At the r2SCAN+rVV10, harmonic level, CuAuAl₂Te₄ [No. 121] (element: Cu) shows a one-dimensional root-mean-square displacement of copper at 298 K from dispersion-corrected r2SCAN of 0.137 Å.

At the r2SCAN+rVV10, harmonic level, AgCuIn₂Te₄ [No. 121] (element: Cu) shows a one-dimensional root-mean-square displacement of copper at 298 K from dispersion-corrected r2SCAN of 0.146 Å.